DFT results

Formula & Symmetry & System & Theory & Remark & Highest-frequency Γ mode without LO–TO splitting [cm^-1] \\
\hline
V3S5Se & P3m1 & - & r²SCAN+D3(BJ) & without LO-TO splitting & 442 \\
MgAl2HfO6 & #146 & lattice fixed to that of MgGa2HfO6 & HSE06 & without LO-TO splitting & 661 \\
VAu7 & Fm-3m & on the lattice of VRh7 & PBEsol & without LO-TO splitting & 303 \\
PbCd3S4 & #8 & (100) plane strained biaxially by +2% & HSE06 & without LO-TO splitting & 298 \\
MoAl & #65 & - & PET-OMAD-S (machine-learned potential) & without LO-TO splitting & 363 \\
Na2MgCl4 & #65 & - & r²SCAN+D4 & without LO-TO splitting & 306 \\
V8Pd & #139 & - & PBEsol & without LO-TO splitting & 332 \\
BaRh2GeAs & #107 & (001) plane strained biaxially by -1.5% & r2SCAN & without LO-TO splitting & 272 \\
NbAl & #63 & - & PET-OMat-S (machine-learned potential) & without LO-TO splitting & 457 \\
MgAgVO4 & I-4 & - & PBEsol & without LO-TO splitting & 840 \\
SrMgAu2Ga2 & P-3m1 & - & r2SCAN & without LO-TO splitting & 225 \\
Na4H2O2BrCl & Pm & -3% uniaxial strain along [010] & PET-OMat-S (machine-learned potential) & without LO-TO splitting & 3676 \\